Simulation summary

* OH-terminated α-cristobalite SiO2(101), 4.9 single SiOH/nm², reaction O-Sb(OEt)2* + Sb(SiMe3)3 → O-Sb(OEt)(Sb(SiMe3)2)* + SiMe3(OEt) (ligand swap with a co-reactant; following O-H* + Sb(OEt)3 → O-Sb(OEt)2* + EtOH; the grafted Sb is bonded to one O of the surface), slab model with a 1.63 nm² lateral cell: RPBE//r2SCAN+rVV10 (remark: not checked against measurements; includes a rearrangement after desorption) overall barrier height, largest energy difference between any state and a later, higher one, counting desorption 2.19 eV
* Si(100)-2×1 with both atoms of every dimer capped by a single H, reaction Si-H* + VOCl3 → Si-VOCl2* + HCl (ligand exchange on a hydrogen-ended surface), slab model with a 1.18 nm² lateral cell: rev-vdW-DF2//r2SCAN+rVV10 (remark: not checked against measurements; includes a rearrangement after desorption) overall barrier height, largest energy difference between any state and a later, higher one, counting desorption 1.35 eV
* amorphous-phase AlF3, ligand transfer F* + Al(CH3)3 → CH3* + AlF(CH3)2, which hands CH3 to a top Al atom (originally bonded to 5 F), periodic surface cell, 1.39 nm² in area: HSE06-D3(BJ)//r2SCAN+rVV10 (remark: r2SCAN+rVV10 missed its lab check on barriers; a higher saddle may lie on the way; a more strongly bound state lies off this path; one site of one small amorphous model) maximum energy climb along the path through desorption, from any state to a later one 1.24 eV
* upward diffusion of subsurface fluorine at the Ni/Si-terminated (111) facet of NiSi, lattice parameters ordered b < a < c, most weakly bound atom from the F adlayer of 5.2 atoms nm⁻² (4 per cell), remaining adatoms untouched on the surface, moving from its lowest-energy site at 2.15–4.3 Å depth to its lowest-energy site at 0–2.15 Å depth: BEEF-vdW on rescaled rev-vdW-DF2 geometries (remark: not checked against measurements) overall barrier height excluding zero-point energy 0.84 eV
* N diffusion into the stepped Mo(321) surface, N overlayer of areal density 5.4 nm⁻² (3 atoms per cell), most weakly held atom penetrating from its optimal site on the surface to its optimal site no more than 2.15 Å beneath it, remainder left adsorbed: BEEF-vdW on rescaled rev-vdW-DF2 geometries (remark: not checked against measurements; a whole plane shifted sideways, so it may depend on the slab's size; the highest saddle may be that of a move along the surface; the saddle leads to a state with another adatom moved) overall barrier height excluding zero-point energy 1.79 eV
* hydroxylated m-HfO2(-111) surface bearing 2.3 terminal and 2.3 bridging OH plus 2.3 H2O per nm², reaction O-H* + Zr(NMe2)4 → O-Zr(NMe2)3* + HNMe2 (first ligand exchange), slab model with a 1.31 nm² lateral cell: HSE06-D3(BJ)//r2SCAN+rVV10 (remark: r2SCAN+rVV10 missed its lab check on barriers; a barrierless path may exist; includes a rearrangement after desorption; other bonds change too) overall barrier height, largest energy difference between any state and a later, higher one, counting desorption 0.03 eV
* H-covered Ge(110), reaction GeH3(g) + H* → GeH4(g) (abstraction by a radical) at a surface Ge atom, 1.36 nm² cell: HSE06-D3(BJ)//r2SCAN+rVV10 (remark: r2SCAN+rVV10 missed its lab check on barriers; no saddle was found) overall barrier height, largest energy difference between any state and a later, higher one, counting desorption 0.25 eV
* subsurface H migration toward the (10-11) surface of Ru, 7 H adatoms per cell (10.6 nm⁻²), the most weakly bound one resurfacing from its preferred site at most 2.15 Å deep to its preferred surface site while the rest remain adsorbed: BEEF-vdW on rescaled rev-vdW-DF2 geometries (remark: not checked against measurements; the saddle leads to a state with another adatom moved) overall barrier height excluding zero-point energy 0.24 eV
* upward diffusion of subsurface oxygen at the Si/Ti-terminated (0001) facet of Ti5Si3, 10.4 O/nm² adlayer (5/cell), weakest-bound atom, 2.15–4.3 Å deep → subsurface ≤ 2.15 Å deep, most stable site of each range, rest on the surface: RPBE on rescaled rev-vdW-DF2 geometries (remark: not checked against measurements) overall barrier height excluding zero-point energy 2.48 eV
* Si diffusion toward the bulk at the Al-terminated Al3Ti(110) surface, θ_Si = 1.4 atoms/nm², lowest surface minimum → lowest subsurface minimum ≤ 2.15 Å deep: BEEF-vdW on rescaled rev-vdW-DF2 geometries (remark: not checked against measurements; metastable, as a structure with a displaced host atom lies lower; a lower minimum on the outer side makes the barrier from there higher; the saddle leads to a state with a displaced host atom) overall barrier height excluding zero-point energy 1.62 eV
* inward migration of silicon at the aluminum-terminated θ-CuAl2(001) surface, 1.4 Si atoms/nm², from the most stable surface site to the most stable site 2.15–5 Å below the surface: r2SCAN+rVV10 on rescaled rev-vdW-DF2 geometries (remark: not checked against measurements; the saddle leads to a state with a displaced host atom) overall barrier height excluding zero-point energy 2.23 eV
* Ti(0001) with 3.4 F per nm² on its terrace, etch step *TiF + *F → TiF2(g) (the Ti is an adatom, and takes F from the terrace), 1.19 nm² cell: RPBE//r2SCAN+rVV10 (remark: not checked against measurements; its electronic state is in doubt; r2SCAN+rVV10's magnetism here may be an artefact; the open-shell product is less sure) maximum energy climb along the path through desorption, from any state to a later one 3.21 eV
* Ni(111) with 1.2 F/nm² on the terrace, etch step *Ni + *F → NiF(g) (the Ni is an adatom, and takes F from the terrace), periodic surface cell, 0.83 nm² in area: RPBE//r2SCAN+rVV10 (remark: not checked against measurements; a higher saddle may lie on the way; the open-shell product is less sure) maximum energy climb along the path through desorption, from any state to a later one 2.43 eV
* GaF3(01-12) at its fivefold site, ligand transfer F* + SiHCl(CH3)2 → H* + SiFCl(CH3)2, which hands H to a top Ga atom (originally bonded to 5 F), 2.01 nm² cell: HSE06-D3(BJ)//r2SCAN+rVV10 (remark: r2SCAN+rVV10 missed its lab check on barriers; a lower path may exist; a more strongly bound state lies off this path) maximum energy climb along the path through desorption, from any state to a later one 1.02 eV
* clean Cu(111), reaction Cl* + AlMe2* → AlMe2Cl (ligand's removal by a reducing agent's fragment; following AlMe2Cl → AlMe2* + Cl*; the grafted Al is bonded to three Cu of the surface), slab model with a 0.88 nm² lateral cell: rev-vdW-DF2//r2SCAN+rVV10 (remark: not checked against measurements; no saddle was found) overall barrier height, largest energy difference between any state and a later, higher one, counting desorption 0.97 eV
* hydroxylated rutile SnO2(110), with 4.7 terminal OH and 4.7 bridging OH per nm², reaction O-Ga(NMe2)2* + H2O → O-Ga(NMe2)(OH)* + HNMe2 (co-reactant's ligand exchange; following O-H* + Ga(NMe2)3 → O-Ga(NMe2)2* + HNMe2; the grafted Ga is bonded to one O and one OH of the surface), 1.29 nm² cell: RPBE//r2SCAN+rVV10 (remark: r2SCAN+rVV10 missed its lab check on barriers; a barrierless path may exist; sensitive to the slab's thickness; the path ends above the lowest product, and the step's own rise may be far lower; the reference surface relaxed to a lower form; the starting surface has a lower form; the surface rearranged as it relaxed) overall barrier height, largest energy difference between any state and a later, higher one, counting desorption 0.90 eV
* inward diffusion of O at the Al-terminated RuAl(100) surface, the most weakly bound atom of an adsorbed layer of 9.8 O atoms/nm² (7 per cell), with the others left on the surface, from its most stable site on the surface to that up to 2.15 Å deep: RPBE on rescaled rev-vdW-DF2 geometries (remark: not checked against measurements; the layer reconstructs the surface, and other reconstructions may be lower; a whole plane shifted sideways, so it may depend on the slab's size; the saddle leads to a state with another adatom moved) overall barrier height excluding zero-point energy 1.04 eV
* beta-ZrF4 (-111), ligand transfer F* + AlCl(CH3)2 → CH3* + AlFCl(CH3), which hands CH3 to a top Zr atom (originally bonded to 6 F), periodic surface cell, 1.80 nm² in area: HSE06-D3(BJ)//r2SCAN+rVV10 (remark: r2SCAN+rVV10 missed its lab check on barriers; a higher saddle may lie on the way; a lower path may exist; a more strongly bound state lies off this path; the barrier may be largely the molecule's release from another site) maximum energy climb along the path through desorption, from any state to a later one 1.77 eV
* outward F migration at the mixed Si/Ti termination of C54-TiSi2(131), axes a < b < c, the most weakly bound atom of an adsorbed layer of 5.4 F atoms/nm² (4 per cell), with the others left on the surface, from its most stable site up to 2.15 Å deep to that on the surface: BEEF-vdW on rescaled rev-vdW-DF2 geometries (remark: not checked against measurements; the saddle leads to a state with a displaced host atom) overall barrier height excluding zero-point energy 0.08 eV
* HfF4 surface with (100) orientation, ligand transfer F* + Ga(CH3)3 → CH3* + GaF(CH3)2, which hands CH3 to a top Hf atom (originally bonded to 6 F), periodic surface cell, 1.52 nm² in area: rev-vdW-DF2//r2SCAN+rVV10 (remark: r2SCAN+rVV10 missed its lab check on barriers; a lower path may exist; a more strongly bound state lies off this path) maximum energy climb along the path through desorption, from any state to a later one 1.71 eV
* inward diffusion of N at the Sc-terminated ScSi(010) surface, axes c < a < b, the most weakly bound atom of an adsorbed layer of 5.2 N atoms/nm² (3 per cell), with the others left on the surface, from its most stable site on the surface to that up to 2.15 Å deep: RPBE on rescaled rev-vdW-DF2 geometries (remark: not checked against measurements; a lower route may have been missed) overall barrier height excluding zero-point energy 0.63 eV
* amorphous Al2O3 with an OH coverage of 7.2 nm⁻², etch step *Al + *OH + HI(g) → *Al-I + H2O(g) (HI turning OH into H2O), periodic surface cell, 1.11 nm² in area: RPBE//r2SCAN+rVV10 (remark: not checked against measurements; a better way to the gas may need less; a higher saddle may lie on the way; a lower path may exist; one patch of a glass that a learned potential made; other bonds change too; the saddle covers only a later part of the step; the surface is metastable, as it has a lower form) maximum energy climb along the path through desorption, from any state to a later one 0.11 eV
* B migration (outward) at ZrSi2(021) (Si termination), axes c < a < b, 1.6 B atoms/nm², from the most stable site within 2.58 Å below the surface to the most stable surface site: RPBE on rescaled rev-vdW-DF2 geometries (remark: not checked against measurements; metastable, as a structure with a displaced host atom lies lower; the saddle leads to a state with a displaced host atom) overall barrier height excluding zero-point energy 0.42 eV
* GaN(10-10) surface with one NH2 bonded to each topmost Ga atom and one H to each topmost N atom, reaction N-H* + Ti(NMe2)4 → N-Ti(NMe2)3* + HNMe2 (first ligand exchange), simulation box cross-sectional area: 0.99 nm2: r2SCAN+rVV10 (remark: this method missed its lab check on barriers; includes a rearrangement after desorption) largest energy rise from any state to any later state along the reaction coordinate, including product desorption 0.79 eV